r2SCAN+rVV10 run on organosilicate glass (SiCOH) with two methyl groups to three Si (modelled as Si27C18O45H54), reaction Si-O + HF → Si-F + H-O of one molecule with one Si-O bond, at one 1.63 Å bond picked for a low transition state, with the attacked Si bonded to 3 O and 1 C, and the leaving O to 2 Si at an angle of 134° to the bond, with the molecule beside it, before it reacts (remark: the glass is a bond-switching model) finished: distance of the departing oxygen atom from the attacked silicon atom = 1.63 Å, Si–F distance (attacked atom to the molecule's F) = 3.74 Å, F(molecule)–H(transferred) distance = 0.96 Å, distance between the leaving O and the transferred H = 3.51 Å